{"compound": "Ir2Pt", "system": "slab cut parallel to the (010) plane, approximately 12 Å thick, with Cu on the outermost Ir sites", "method": "TM", "work function Φ [eV]": 5.06}
{"compound": "ordered Mg0.25Cd0.25Zn0.5O", "space_group": "Cmmm", "system": "neutral point defect V_Cd, calculated in a cell of 32 atoms", "method": "r²SCAN", "net spin magnetization integrated over the cell [μ_B]": 1.993, "maximum local spin moment [μ_B]": 0.162}
{"compound": "HfAu5Zn4", "space_group": "P4/mmm", "system": "point defect Hg_Zn (site 1 of 2), 1 in every 16 substituted", "method": "BEEF-vdW", "density of states within about 0.4 eV of the Fermi energy [states/eV per atom]": 0.394}
{"compound": "Pt4NiAg", "space_group": "P4/mmm", "system": "(110) slab, thickness t = 5.8 Å", "method": "PBEsol+DMFT", "largest paramagnetic-state d-shell local moment at long times [μ_B]": 0.484, "maximum instantaneous local moment of a d shell [μ_B]": 1.078, "quasiparticle mass enhancement factor m*/mb": 1.327}